Computed values

Formula  Space group  Case  Functional  Surface energy [J/m2]
Sc3GaO6(21-34) surface  R-3  terminated by Sc2O3 over Sc2Ga2O6  r2SCAN meta-GGA  1.45
ZnGa2O4  Imma  (110) surface, ending in half a plane of Ga over ZnGaO4  r2SCAN meta-GGA  1.37
SrSn3Se4(010) surface  Cmmm  terminated by half a layer of Sn2Se2 over SrSnSe2  r2SCAN+rVV10  0.39
Sc2Te3  P21/m  (10-1) surface, ending in Te over Te and Sc  r2SCAN+rVV10  0.33
Hf2N2S(10-10) surface  P-3m1  terminated by half a layer of S over HfN  r2SCAN meta-GGA  1.57
DyAgPb(10-10) surface  P63mc  terminated by AgPb over 2 Dy  r2SCAN meta-GGA  1.21
Ir4PtAl5  P4/mmm  (105) surface, ending in Ir4PtAl5 over Ir4PtAl5  r2SCAN meta-GGA  1.74
YbPO4  I41/amd  (110) surface, ending in 2 O over YbP  r2SCAN meta-GGA  1.06
SrHg2(001) surface  Imma  terminated by Sr over 2 Hg  r2SCAN meta-GGA  0.76
Y3PTe2(131) surface  C2/m  terminated by Y over YPTe2  r2SCAN+rVV10  0.72
Ti2Cu(101) surface  I4/mmm  terminated by half a layer of Cu over Ti  r2SCAN meta-GGA  2.32
delafossite AgFeO2(01-15) surface  R-3m  terminated by half a layer of Ag over O  r2SCAN+U  1.11